First-principles data

compound	symmetry	system	functional	remark	strain derivative of the defect formation energy, dE_f/dε, for biaxial tension in the (001) plane, q = +4, E_F at the VBM [meV/%]	slope of defect formation energy vs. tensile strain, uniaxial stress along [100], charge +4, Fermi level at the valence band edge [meV/%]
hafnia	Pca21, no. 29	C–Mg defect pair (C_O–Mg_Hf), minimum-energy configuration at every charge state	DFT-HSE06	not checked against measurements	-186	-116